DFT results

When Mg2SbCl (P3m1) is calculated with DFT-LDA, the mean electron mass is 0.19 m_e. When Pb2HfTiO6 (P4mm) (+2% biaxial strain parallel to (001), zero out-of-plane strain) is calculated with SCAN (remark: doubtful), the mean electron mass is 1.12 m_e. When LiNbO3 (C2/m) (uniaxial [010] strain of +1%, laterally clamped) is calculated with DFT-LDA (remark: doubtful), the mean electron mass is 3.21 m_e. When Sn2F3I (Cmcm) ([100] axis strained uniaxially by +0.5%) is calculated with DFT (PBEsol), the mean electron mass is 0.38 m_e. We ran r2SCAN meta-GGA on GeHfO4 (P-6m2) and found that its mean electron mass is 0.68 m_e. We ran PBE+D3(BJ) on KPb2PCl2 (P-6m2) and found that its mean electron mass is 0.57 m_e. We ran vdW-DF on Sr2HfSnO6 (I4/m) (uniaxial [110] strain of -3%, laterally clamped) (remark: doubtful: the cells may be in different spin or electronic states, so their differences needn't come from the stated change) and found that its mean electron mass is 0.50 m_e. We ran rev-vdW-DF2 on CsScCl4 (P42/nmc) (+2% biaxial strain in the (001) plane, other dimensions held) (remark: doubtful) and found that its mean electron mass is 4.42 m_e.